Simulation summary

| formula | symmetry | case | functional | remark | calculated bandgap [eV] |
|---|---|---|---|---|---|
| Al2PSbO8 | Cmmm | - | HSE06 | - | 3.98 |
| Ca3GaO | Pm-3m | - | OFR2 | - | 0.00 |
| Ta2P3 | P-6m2 | in the Mo2P3 lattice | HSE06 | - | 0.00 |
| CaMgZnAl | F-43m | at 4.5 GPa | GGA-PBEsol | - | 0.00 |
| RbKZnSn | P21/m | +3.6% biaxial strain in the (001) plane, other dimensions held | HSE06 | doubtful: the k-points may have missed a band edge, or a crossing of bands | 0.71 |
| CsAs | Cmcm | - | HSE06 | - | 0.00 |
| Ba2Zn4Bi3P | C222 | (001) biaxial strain, ε = +1.5% | HSE06 | - | 0.00 |
| MgCdZn2O4 | R3m | - | DSH | - | 2.90 |